| crystal | case | method | remark | gas-phase electronic term ΔE‡_gas of the Gibbs energy of activation at 25 °C [kJ/mol] | implicit solvation contribution to the free energy barrier at 25 °C [kJ/mol] | zero-point correction to the Gibbs free energy barrier at 25 °C [kJ/mol] | thermal enthalpy term in the activation free energy at 25 °C [kJ/mol] | entropy correction (-TΔS) to the Gibbs activation energy at 25 °C [kJ/mol] |
|---|---|---|---|---|---|---|---|---|
| aqueous cleavage of the Si-O bond of Si(CH3)2-O in the ring Si(CH3)2O(SiH2O) (a cluster model of a low-k organosilicate) by HF with H3O⁺ | reactants plus 3 explicit H2O, preformed etchant complex conc. 1 M, associative mechanism | ωB97M-V/SMD//B3LYP-D4 | this method missed its lab check | -45.1 | 17.7 | 10.4 | 0.3 | 52.9 |